First-principles data

1. KRbTlI3 [C2/c]: SOGGA mixing energy relative to K2TlI3 and Rb2TlI3 in the Immm structure 0.861 meV per atom